Computed values

| formula | symmetry | theory | elastic modulus C44 [GPa] | Hill-averaged Poisson ratio | polycrystalline P-wave velocity [km s⁻¹] | shear sound speed (polycrystalline) [km s⁻¹] | elastic-constant Debye temperature T_D [K] |
|---|---|---|---|---|---|---|---|
| barium mercury phosphide BaHg₂P₂ | P3̄m1, No. 164 | PET-MAD-S 1.6 (machine-learned potential) | 18.18 | 0.291 | 3.379 | 1.835 | 205.9 |
| scandium tantalum sulfide Sc₅Ta₄S | I4/mmm, No. 139 | PET-OMat-S (machine-learned potential) | 38.78 | 0.265 | 4.217 | 2.384 | 285.6 |